Computed values

When the (010) surface of La2PtGa (P21/m) (13.0 Å film) is calculated with r²SCAN, the calculated band-gap energy is 0.00 eV.